Simulation summary

r2SCAN with HSE06 band edges run on Al7BN8 (Cm), interstitial As, an ordered alloy (remark: a lower state may be missing; the host's gap may be too narrow) finished: (-/+) transition level above the valence band = 3.38 eV, (-/+) transition level below the conduction band = 1.71 eV, (3-/-) transition level above the valence band = 4.25 eV, (3-/-) transition level below the conduction band = 0.84 eV